First-principles data

Task: estimate the ωB97M-V//ωB97X-D3(BJ) result for the gas-phase dissociation Mo(OMe)3 → Mo(OMe)2 + OCH3 (remark: not checked against measurements; a ground state's spin is unsure).
Answer: bond cleavage energy at 0 K 3.83 eV

Q: What does r2SCAN-D4//ωB97X-D3(BJ) give for the HfCl$_{2}$(OCH$_{2}$CF$_{3}$) + Cl channel of gas-phase HfCl$_{3}$(OCH$_{2}$CF$_{3}$) dissociation (remark: not checked against measurements)?
A: The bond cleavage energy at 0 K is 5.27 eV.

Task: estimate the ωB97M-V//ωB97X-D3(BJ) result for the AlH(OSiH$_{3}$) + H channel of gas-phase AlH$_{2}$(OSiH$_{3}$) dissociation (remark: not checked against measurements).
Answer: bond cleavage energy at 0 K 3.64 eV

Task: estimate the ωB97M-V//ωB97X-D3(BJ) result for the CCl$_{2}$ + Br channel of gas-phase CCl$_{2}$Br dissociation (remark: not checked against measurements).
Answer: bond cleavage energy at 0 K 2.11 eV

Task: estimate the ωB97M-V//ωB97X-D3(BJ) result for the gas-phase dissociation WOCl4(OH2) → WOCl4 + H2O (remark: not checked against measurements).
Answer: bond cleavage energy at 0 K 0.64 eV

Q: What does r2SCAN-D4//ωB97X-D3(BJ) give for the TiO + I channel of gas-phase TiOI dissociation (remark: not checked against measurements)?
A: The bond cleavage energy at 0 K is 3.21 eV.

Q: What does r2SCAN-D4//ωB97X-D3(BJ) give for the gas-phase dissociation PH2(NHtBu) → PH(NHtBu) + H (remark: not checked against measurements)?
A: The bond cleavage energy at 0 K is 3.03 eV.

Task: estimate the r2SCAN-D4//ωB97X-D3(BJ) result for the MoCl$_{2}$Br$_{2}$ + Br channel of gas-phase MoCl$_{2}$Br$_{3}$ dissociation (remark: not checked against measurements).
Answer: bond cleavage energy at 0 K 1.44 eV

Task: estimate the B2GP-PLYP-D3(BJ)//ωB97X-D3(BJ) result for the gas-phase dissociation AlMe2(NHtBu) → AlMe(NHtBu) + CH3 (remark: not checked against measurements).
Answer: bond cleavage energy at 0 K 3.47 eV

Task: estimate the PBE0-D3(BJ)//ωB97X-D3(BJ) result for the gas-phase dissociation Ru(allyl)2(CO)2 → Ru(allyl)2(CO) + CO (remark: not checked against measurements).
Answer: bond cleavage energy at 0 K 1.68 eV

Task: estimate the r2SCAN-D4//ωB97X-D3(BJ) result for the Ag–I bond in gas-phase AgI (remark: not checked against measurements; includes a large, rough spin-orbit shift).
Answer: bond cleavage energy at 0 K 2.42 eV

Task: estimate the ωB97M-V//ωB97X-D3(BJ) result for the gas-phase dissociation CH2C≡CH → CH2C + CH (parent molecule: propargyl radical) (remark: not checked against measurements).
Answer: bond cleavage energy at 0 K 6.63 eV

Q: What does CCSD(T)//ωB97X-D3(BJ) give for the gas-phase dissociation MoO2(OMe) → MoO2 + OCH3 (remark: not checked against measurements; some of this molecule's thresholds have a large triples correction)?
A: The bond cleavage energy at 0 K is 4.55 eV.

Task: estimate the CCSD(T)//ωB97X-D3(BJ) result for the GeClBr + Br channel of gas-phase GeClBr$_{2}$ dissociation (remark: not checked against measurements).
Answer: bond cleavage energy at 0 K 1.37 eV

Task: estimate the PBE0-D3(BJ)//ωB97X-D3(BJ) result for the gas-phase dissociation InH3(SMe2) → InH3 + Me2S (remark: not checked against measurements).
Answer: bond cleavage energy at 0 K 0.68 eV

Q: What does CCSD(T)//ωB97X-D3(BJ) give for Ru(CO)$_{2}$(PH$_{3}$) → Ru(CO)(PH$_{3}$) + CO (gas phase) (remark: not checked against measurements; a ground state's spin is unsure)?
A: The bond cleavage energy at 0 K is 2.05 eV.

Task: estimate the CCSD(T)//ωB97X-D3(BJ) result for the gas-phase dissociation YCl2I → YCl2 + I (remark: not checked against measurements).
Answer: bond cleavage energy at 0 K 3.82 eV

Q: What does ωB97M-V//ωB97X-D3(BJ) give for the gas-phase dissociation InH3(NMe3) → InH2(NMe3) + H (remark: not checked against measurements)?
A: The bond cleavage energy at 0 K is 3.22 eV.

Task: estimate the PBE0-D3(BJ)//ωB97X-D3(BJ) result for the AlBr$_{2}$ + Cl channel of gas-phase AlClBr$_{2}$ dissociation (remark: not checked against measurements).
Answer: bond cleavage energy at 0 K 4.74 eV

Q: What does CCSD(T)//ωB97X-D3(BJ) give for the gas-phase dissociation ScCp → Sc + Cp (remark: not checked against measurements)?
A: The bond cleavage energy at 0 K is 3.61 eV.

Task: estimate the B2GP-PLYP-D3(BJ)//ωB97X-D3(BJ) result for the gas-phase dissociation ReO2(NMe2) → ReO2 + NMe2 (remark: not checked against measurements).
Answer: bond cleavage energy at 0 K 4.73 eV

Task: estimate the r2SCAN-D4//ωB97X-D3(BJ) result for the CH$_{3}$CF$_{2}$CF$_{2}$ + F channel of gas-phase CF$_{3}$CF$_{2}$CH$_{3}$ dissociation (parent molecule: 1,1,1,2,2-pentafluoropropane) (remark: not checked against measurements).
Answer: bond cleavage energy at 0 K 5.24 eV

Q: What does r2SCAN-D4//ωB97X-D3(BJ) give for the TeO$_{2}$ + O channel of gas-phase TeO$_{3}$ dissociation (remark: not checked against measurements)?
A: The bond cleavage energy at 0 K is 1.99 eV.

Q: What does B2GP-PLYP-D3(BJ)//ωB97X-D3(BJ) give for the gas-phase dissociation NiF(acac) → NiF + acac (acac: acetylacetonato) (remark: not checked against measurements)?
A: The bond cleavage energy at 0 K is 4.02 eV.